{"formula": "O diffusion into the Si/Ti-terminated Ti5Si3(0001) surface", "case": "4.2 O/nm² adlayer (2/cell), weakest-bound atom, subsurface ≤ 2.15 Å deep → 2.15–4.3 Å deep, most stable site of each range, rest on the surface", "xc": "rev-vdW-DF2", "remark": "not checked against measurements", "overall electronic energy barrier (w/o ZPVE) [eV]": 2.13, "zero-point energy correction to the barrier [eV]": -0.01, "frequency factor at 300 °C [s⁻¹]": 6.3e+12}
{"formula": "F-covered monoclinic HfO2(-111), 18.3 F atoms/nm²", "case": "ligand transfer F* + SiFCl3 → Cl* + SiF2Cl2, which hands Cl to a top Hf atom (originally bonded to 5 F and 3 O), in-plane supercell area: 1.31 nm2", "xc": "ωB97M-V//r2SCAN+rVV10", "remark": "r2SCAN+rVV10 missed its lab check on barriers; other bonds change too; the barrier may be largely the molecule's release from another site; the product has a lower form; the starting site has a lower form; the surface is metastable, as it has a lower form", "maximum energy climb along the path through desorption, from any state to a later one [eV]": 1.32}
{"formula": "clean a-InGaZnO4", "case": "etch step *In + *OH + HCl(g) → *In-Cl + H2O(g) (HCl turning OH into H2O, with its Cl going to In; once the site has reacted with 1 HCl), in-plane supercell area: 1.16 nm2", "xc": "r2SCAN+rVV10", "remark": "not checked against measurements; a higher saddle may lie on the way; one patch of a glass that a learned potential made; other bonds change too; the path doesn't form the gaseous product; the reference surface relaxed to a lower form", "maximum energy climb along the path through desorption, from any state to a later one [eV]": 1.26}
{"formula": "out-diffusion of C toward the Al-terminated γ-TiAl(110) surface", "case": "indices of the four-atom cell, 1.5 C atoms/nm², from its most stable site 2.15 to 5 Å deep to that up to 2.15 Å deep", "xc": "rev-vdW-DF2", "remark": "not checked against measurements; a whole plane shifted sideways, so it may depend on the slab's size", "overall electronic energy barrier (w/o ZPVE) [eV]": 2.30, "zero-point energy correction to the barrier [eV]": -0.04, "frequency factor at 300 °C [s⁻¹]": 1.1e+13}